{"formula": "ordered SnSe1.5S0.5", "case": "Al atom occupying a Sn lattice site (next to 6 Se) in a sheet, site fraction 1/12", "xc": "PBE", "work function φ [eV]": 6.14}
{"formula": "orthorhombic AsO4Ta", "sg": "Pnna, #52", "xc": "MACE-MPA-0 (machine-learned potential)", "atomic volume [Å³/atom]": 13.9}
{"formula": "TaW2MoP4", "sg": "Pmm2", "case": "Nb substituting for W (site 2 of 2), 25% Nb", "xc": "PBEsol", "N(E) within ~0.4 eV of EF [states/eV per atom]": 0.424}
{"formula": "trigonal germanium (Ge)", "sg": "P-3m1, #164", "xc": "PBEsol", "lattice parameter a [Å]": 4.017, "unit-cell parameter c [Å]": 6.603}